{"formula": "Ge5Sn", "sg": "I-4m2", "xc": "DFT (PBEsol)", "volume per atom [Å3/atom]": 24.8}
{"formula": "MnNiZn₂", "sg": "No. 123", "xc": "PET-OMat-S (machine-learned potential)", "volume per atom [Å3/atom]": 12.8}
{"formula": "I3ClF12", "sg": "Cm", "xc": "PET-MAD-S 1.6+D3(BJ) (machine-learned potential)", "volume per atom [Å3/atom]": 16.3}
{"formula": "ordered MoSnS₂.₅Se₁.₅", "sg": "No. 8", "xc": "rev-vdW-DF2", "volume per atom [Å3/atom]": 22.6}